Formula; Space group; System; Theory; Remark; Result
Pd2AuTe6; P-31m; -1.2% biaxial strain in the (0001) plane; vdW-DF; doubtful; DOS near E_F (about ±0.2 eV) 0.525 states/eV per atom
HfFe6Ir; P4/mmm; -; r²SCAN; -; "DOS near E_F (about ±0.2 eV) 0.507 states/eV per atom; spin polarisation of the electronic states near the Fermi level -24.04 %; highest spin moment of any atom 2.809 Bohr magnetons"
MnFe6Ge; P-6m2; +3.6% uniaxial strain along [11-20]; r²SCAN; doubtful: the cells may differ in a second way, such as a distortion that only some of them made, so their differences needn't come from the stated change; DOS near E_F (about ±0.2 eV) 0.622 states/eV per atom
V2MoSn; Ama2; -; LDA; doubtful: the average over energy may be far from the value at the Fermi level itself, and can even change the other way; DOS near E_F (about ±0.2 eV) 0.663 states/eV per atom
PoSe3; Im-3m; +2.25% biaxial strain in the (001) plane; r²SCAN; doubtful: the k-mesh, or the interpolation on it, may be too coarse; "DOS near E_F (about ±0.2 eV) 0.600 states/eV per atom; average electron speed at the Fermi level 12.08 10⁵ m/s"
Y5AgIn4; P4/mmm; -; OFR2; -; DOS near E_F (about ±0.2 eV) 0.676 states/eV per atom
IrIn4; Im-3m; on the lattice of CoIn4; MS0; -; DOS near E_F (about ±0.2 eV) 0.733 states/eV per atom
CrPt5P; P4/mmm; -; LDA; -; "DOS near E_F (about ±0.2 eV) 0.821 states/eV per atom; spin polarisation of the electronic states near the Fermi level 83.79 %; highest spin moment of any atom 2.696 Bohr magnetons; m_L (most magnetic element) 0.142 Bohr magnetons"
W3Ru3AgAl; Pmm2; -; TM; -; DOS near E_F (about ±0.2 eV) 0.929 states/eV per atom
Ca4Au4AlCd; Pmmm; -; r²SCAN; -; DOS near E_F (about ±0.2 eV) 0.498 states/eV per atom
PtTa2S4Se2; C2/m; +1.2% uniaxial strain along [010]; rev-vdW-DF2; -; "DOS near E_F (about ±0.2 eV) 0.150 states/eV per atom; strain energy E_s 1.356 meV atom⁻¹; axial stress under uniaxial loading (tensile positive) 1.918 GPa"
NbRe2S4Se2; P3m1; -; BEEF-vdW; -; DOS near E_F (about ±0.2 eV) 0.742 states/eV per atom
W2CrMo; P4/mmm; -; HSE; -; "DOS near E_F (about ±0.2 eV) 0.295 states/eV per atom; average electron speed at the Fermi level 6.258 10⁵ m/s"
VTiMoS6; P3m1; -; MS0; doubtful: the average over energy may be far from the value at the Fermi level itself, and can even change the other way; DOS near E_F (about ±0.2 eV) 0.172 states/eV per atom
LaZrN2; R-3m; -; WC; -; "DOS near E_F (about ±0.2 eV) 0.277 states/eV per atom; average electron speed at the Fermi level 7.194 10⁵ m/s"
B2 IrAl; Pm-3m; +3% uniaxial strain along [110], other dimensions held; LDA; doubtful; "DOS near E_F (about ±0.2 eV) 0.380 states/eV per atom; average electron speed at the Fermi level 3.733 10⁵ m/s"